Computed values

Task: estimate the DFT (r2SCAN) result for LuHfN2 (R-3m).
Answer: formation energy -2.0 eV/atom